DFT results

Calculations on CsLaO6Ti2 [P4/mmm, #123] with r2SCAN yield an average volume per atom of 12.6 Å^3/atom.